Formula  Functional  Result
film of AlInN₂(100) [Pmc2₁] [wurtzite (11-20)] on WSe₂(0001) [P6₃/mmc]  r2SCAN+rVV10 with HSE06 band edges  ΔEv (AlInN₂ relative to WSe₂) -0.431 eV; ΔEc (AlInN₂ relative to WSe₂) 0.669 eV
P63/mmc InGaO3(0001) on P21/c SrBiO3(011)  r2SCAN+rVV10 with HSE06 band edges  ΔEv (InGaO₃ relative to SrBiO₃) -2.29 eV; ΔEc (InGaO₃ relative to SrBiO₃) -0.0873 eV